{"compound": "α-cristobalite SiO2(101) with 4.9 single silanols per nm²", "system": "band of the Si-O stretch of O bonded to Hf and Si (mixed with the Hf-O stretch of O bonded to Hf and Si; motion of the slab's own bonds; one mode per cell) at the reacting site after the step O-HfCl3* + H2S → O-HfCl2(SH)* + HCl (earlier: HfCl4 binds at O-H and loses Cl as HCl), 1.6 nm² cell", "method": "rev-vdW-DF2", "remark": "not checked against measurements; the product may have lower forms", "infrared intensity (per cell, field normal to the surface) [km/mol]": 300}
{"compound": "amorphous InGaZnO4 (cooled at 270 K/ps)", "system": "In atom (bonded to 6 O; 2.69 Å from the defect) at interstitial H (charge -1; as a hydroxyl; nearest metals Zn at 2.5 Å, In at 2.7 Å, Ga at 2.9 Å, In at 3.0 Å and In at 3.0 Å)", "method": "r2SCAN", "remark": "not checked against measurements; a learned potential made the glass; it may ionize in a larger cell; metals trap two of the electrons, and in HSE06 such forms are almost never as stable as charge +1; without the cell's charged background, about 0.2 eV higher per unit of positive charge; with the core hole its sign may differ", "initial-state In 1s binding-energy shift (relative to its element's mean in the defect-free film) [eV]": -0.14, "initial-state In 1s binding-energy shift (relative to the same atom without the defect) [eV]": -0.35}